I-42d MgSiAs2(110) on P-4m2 Si3Ge(210) [diamond structure (310)] by r²SCAN+rVV10 with HSE06 band edges => barrier height for holes going from MgSiAs2 to Si3Ge -0.845 eV, barrier height for electrons going from Si3Ge to MgSiAs2 0.0863 eV
orthorhombic Si2N2O (110)/rhombohedral Al2O3 (01-12) by r²SCAN+rVV10 with HSE06 band edges => barrier height for holes going from Si2N2O to Al2O3 1.37 eV, barrier height for electrons going from Al2O3 to Si2N2O -0.180 eV
P4/nmm LaOF(100) on F-43m InP(110) by r²SCAN+rVV10 with HSE06 band edges => barrier height for holes going from LaOF to InP -2.61 eV, barrier height for electrons going from InP to LaOF 2.40 eV
cubic Xe (110)/M'-GdTaO4 (11-1), lattice match 3 by r²SCAN+rVV10 with HSE06 band edges (remark: 4f levels left out) => barrier height for holes going from Xe to GdTaO4 0.0694 eV, barrier height for electrons going from GdTaO4 to Xe 1.44 eV
cubic CaTe (100)/tetragonal CdSnAs2 (110) by r²SCAN+rVV10 with HSE06 band edges => barrier height for holes going from CaTe to CdSnAs2 -0.456 eV, barrier height for electrons going from CdSnAs2 to CaTe 1.38 eV
trigonal La2O3 (0001)/cubic SrF2 (111) by r²SCAN+rVV10 with HSE06 band edges => barrier height for holes going from La2O3 to SrF2 3.01 eV, barrier height for electrons going from SrF2 to La2O3 -0.782 eV
cubic BAs (110)/tetragonal PdS (101), lattice match 2 by r²SCAN+rVV10 with HSE06 band edges => barrier height for holes going from BAs to PdS 0.697 eV, barrier height for electrons going from PdS to BAs 1.57 eV
trigonal Cs2PtC2 (10-10)/cubic CdTe (110) by r²SCAN+rVV10 with HSE06 band edges => barrier height for holes going from Cs2PtC2 to CdTe 1.65 eV, barrier height for electrons going from CdTe to Cs2PtC2 1.88 eV
I4/m Ga2Te5(101) on I-42d CuGaSe2(110) by r²SCAN+rVV10 with HSE06 band edges => barrier height for holes going from Ga2Te5 to CuGaSe2 -0.0480 eV, barrier height for electrons going from CuGaSe2 to Ga2Te5 0.0833 eV
cubic CdS (100)/cubic Si (100) by r²SCAN+rVV10 with HSE06 band edges => barrier height for holes going from CdS to Si -1.27 eV, barrier height for electrons going from Si to CdS -0.279 eV [lab value: the interface of Si with CdS: valence band offset = 1.55 eV (Si's edge is the higher, Si overlayer on f substrate, photoemission), conduction band offset = 0.24 eV (Si's edge is the higher, amorphous Si on cleaved CdS, staggered gaps, photoemission)]
orthorhombic PdF4 (100)/hexagonal MoTe2 (0001) by r²SCAN+rVV10 with HSE06 band edges => barrier height for holes going from PdF4 to MoTe2 -1.66 eV, barrier height for electrons going from MoTe2 to PdF4 0.0902 eV
tetragonal AlInP2 (100) [zincblende (110)]/rhombohedral AlF3 (10-14) by r²SCAN+rVV10 with HSE06 band edges => barrier height for holes going from AlInP2 to AlF3 6.63 eV, barrier height for electrons going from AlF3 to AlInP2 -1.93 eV
cubic ZnAl2O4 (111)/monoclinic NiPS3 (001) by r²SCAN+rVV10 with HSE06 band edges => barrier height for holes going from ZnAl2O4 to NiPS3 0.741 eV, barrier height for electrons going from NiPS3 to ZnAl2O4 3.79 eV
cubic Gd2O3 (110)/cubic CdSe (110) by r²SCAN+rVV10 with HSE06 band edges (remark: 4f levels left out) => barrier height for holes going from Gd2O3 to CdSe -0.996 eV, barrier height for electrons going from CdSe to Gd2O3 3.00 eV
tetragonal InGaSb2 (001) [zincblende (100)]/orthorhombic Te2SO7 (010) by r²SCAN+rVV10 with HSE06 band edges => barrier height for holes going from InGaSb2 to Te2SO7 4.69 eV, barrier height for electrons going from Te2SO7 to InGaSb2 -0.0278 eV
P63/mmc InSe(0001) on F-43m InP(111)B by r²SCAN+rVV10 with HSE06 band edges => barrier height for holes going from InSe to InP 0.474 eV, barrier height for electrons going from InP to InSe 0.214 eV